Calculated properties

At the PBE0 level, Ca5Ga6O14 in Cmc21 shows a net magnetic moment of 0.0 μB per atom. According to r²SCAN, IrMnHf$_2$ in Fm$\bar{3}$m has a density of 15.22 g/cm³, a cohesive energy of 6.38 eV/atom and a states at Fermi level of 0.14 per eV per atom. At the r²SCAN level, Pd$_7$B$_3$ in P6$_3$mc shows a resistivity at 300 K of a square wire 8 nm wide in r2SCAN, with any correction for spin-orbit coupling of 33.8 μΩ cm, a Drude lifetime of the electrons at 300 K in r2SCAN, with any correction for spin-orbit coupling of 11.7 fs, a phonon-limited resistivity at 77 K by Ziman's formula in r2SCAN, with any correction for spin-orbit coupling of 5.79 μΩ cm, a plasma energy in r2SCAN, with any correction for spin-orbit coupling of 3.34 eV, a rise of the phonon-limited resistivity with temperature at 300 K in r2SCAN, with any correction for spin-orbit coupling of 0.383 % per K and a ratio of the highest to the lowest resistivity by direction in r2SCAN, with any correction for spin-orbit coupling of 2.81. According to r²SCAN, In$_2$Bi$_5$O$_{12}$ in C2/m has a shear modulus of 35 GPa and a Young's modulus of 95 GPa. According to BSE on r2SCAN, Ba3Sc(CO3)F7 in Cmcm has a linear dichroism of the C K edge of 25.90 Mb and a depth of the C K edge's first peak under the conduction band by the Bethe-Salpeter equation of 5.3 eV. According to r2SCAN+DMFT at 600 K with a fixed double counting, quaternary Heusler AlCoFeV has a resistivity's change with a tenth of the assumed scattering rate of 42 % and a paramagnet's electronic thermal conductivity at 600 K by DMFT of 7.2 W/(m K). At the r²SCAN level, ordered CuGa$_{0.5}$Al$_{0.5}$O$_2$ in P$\bar{3}$m1 shows a least Grüneisen parameter of a zone-centre line above 50 cm⁻¹ of -1.77, a highest zone-centre line's Grüneisen parameter of 1.05, a highest zone-centre line's slope with pressure of 4.80 cm⁻¹ per GPa, a highest vibration at Γ, without the longitudinal shift of 793 cm⁻¹, a slope with pressure of the highest Raman-active line of 5.21 cm⁻¹ per GPa and a bulk modulus under hydrostatic pressure of 173 GPa. At the r²SCAN level, Zr4CuGe in I422 shows a shear modulus of 42 GPa and a Young's modulus of 112 GPa. According to r²SCAN, NiAs-type SnCu in P6$_3$/mmc has a bulk modulus of 90 GPa. According to Boltzmann equation in the hybrid HSE06, wolframite-type MoMnO$_4$ (temperature: 300) (remark: without scattering by spins) has a mean lattice thermal conductivity at 300 K by the Boltzmann equation in HSE06 of 3.10 W/(m K), a lattice thermal conductivity in its worst direction at 300 K by the Boltzmann equation in HSE06 of 1.56 W/(m K) and a ratio of the best direction's lattice thermal conductivity to the worst's at 300 K by the Boltzmann equation in HSE06 of 3.06. According to r²SCAN, Sr6CaSn(BO3)6 in R-3 has a formation energy of -3.0 eV per atom. At the r²SCAN level, the (100) facet of In$_5$Ni$_2$Sc$_4$ in P2/m (spin-paired calculation) shows a work function of 4.4 eV. At the r2SCAN with independent particles and HSE06's gap, at 589 nm level, monoclinic wolframite NbScO$_4$ shows a birefringence at 589 nm, if that lies below the direct gap of 0.117 and a refractive index at 589 nm, if that lies below the direct gap of 2.21. According to r²SCAN, Zr2CS MAX phase in P63/mmc has a plasma energy in r2SCAN of 3.27 eV, a resistivity at 300 K of a square wire 8 nm wide in r2SCAN of 37.5 μΩ cm, a phonon-limited resistivity at 77 K by Ziman's formula in r2SCAN of 1.32 μΩ cm, a Drude lifetime of the electrons at 300 K in r2SCAN of 28.5 fs, a rise of the phonon-limited resistivity with temperature at 300 K in r2SCAN of 0.435 % per K and a ratio of the highest to the lowest resistivity by direction in r2SCAN of 2.02. At the r²SCAN level, the (001) facet of BeTi$_4$N$_2$ in Cmcm shows a surface energy of 2.6 J/m². According to r2SCAN+U, K2CeMnO4 in P2/c has a volume of 15 Å³ per atom.